Simulation summary

1. interstitial H in a-InGaZnO₄ at a reduced density of 4.75 g/cm³, 168-atom supercell, sample 2: HSE06 (relaxed in HSE06) + transition-state theory with r²SCAN prefactors (remark: a learned potential made the glass; the activation energy is too high, to judge by measurements) lg(D_0 / cm² s⁻¹), charge state +1, Arrhenius fit over 100–400 °C -1.5
2. an O vacancy in amorphous In-Zn oxide (In:Zn = 1:1), 162-atom sample no. 4: DD-PBE0 + transition-state theory with r²SCAN prefactors (remark: a learned potential made the glass; not checked against measurements) lg(D_0 / cm² s⁻¹), charge state +2, Arrhenius fit over 100–400 °C -1.8